First-principles data

trigonal ordered Cd0.75Hg0.25Se [P3m1, trigonal] by DFT (PBEsol) -> lattice constant a 4.319 Å, c-axis length 14.09 Å